First-principles data

K8H3Br4Cl (R-3m) | r²SCAN+rVV10 shifted to the HSE06 gap | direct absorption edge (α = 1 μm⁻¹) 4.98 eV | calculated optical absorption onset relative to Eg 0.10 eV | direct absorption edge (α = 10 μm⁻¹) 5.22 eV | α_dir(589 nm) 0.00 per μm | limiting efficiency of a 0.5-micrometre-thick solar cell based on the direct absorption spectrum 0.0 %
CaSb2H2F14 (P21/c) | r²SCAN shifted to the HSE06 gap | direct absorption edge (α = 1 μm⁻¹) 7.90 eV | calculated optical absorption onset relative to Eg 0.37 eV | direct absorption edge (α = 10 μm⁻¹) 8.39 eV | α_dir(589 nm) 0.00 per μm | limiting efficiency of a 0.5-micrometre-thick solar cell based on the direct absorption spectrum 0.0 %
GaO3H3 (#148) | r²SCAN shifted to the HSE06 gap | direct absorption edge (α = 1 μm⁻¹) 6.41 eV | calculated optical absorption onset relative to Eg 0.26 eV | direct absorption edge (α = 10 μm⁻¹) 6.89 eV | α_dir(589 nm) 0.00 per μm | limiting efficiency of a 0.5-micrometre-thick solar cell based on the direct absorption spectrum 0.0 %
C16H17NO2S (#4) | r²SCAN+rVV10 shifted to the HSE06 gap | direct absorption edge (α = 1 μm⁻¹) 4.86 eV | calculated optical absorption onset relative to Eg 0.05 eV | direct absorption edge (α = 10 μm⁻¹) 5.33 eV | α_dir(589 nm) 0.00 per μm | limiting efficiency of a 0.5-micrometre-thick solar cell based on the direct absorption spectrum 0.0 %